Calculated properties

Calculations on Zn2HgO3 in R-3m with HSE06 hybrid DFT yield an E_f of -1.0 eV atom⁻¹.
With MACE-MPA-0+D3(BJ) (machine-learned potential), we obtain for SrCa2S3 in P-3m1 an E_f of -2.3 eV atom⁻¹.
Calculations on MgMoIr2 in P4/mmm with PET-OMat-S (machine-learned potential) yield an E_f of -0.4 eV atom⁻¹.
With r²SCAN+rVV10, we obtain for TaNi2Si2 in I4/mmm an E_f of -0.5 eV atom⁻¹.
Calculations on Ga3AlAs2Bi2 in Pmm2 with PET-OMat-S (machine-learned potential) yield an E_f of -0.1 eV atom⁻¹.
Calculations on MgCd3Se4 in P-43m with MACE-MPA-0 (machine-learned potential) yield an E_f of -0.8 eV atom⁻¹.
With DFT (PBEsol), we obtain for In2PtAg in P4/mmm an E_f of -0.2 eV atom⁻¹.
With PET-OMat-S (machine-learned potential), we obtain for Sr2Ir3Au in R-3m an E_f of -0.3 eV atom⁻¹.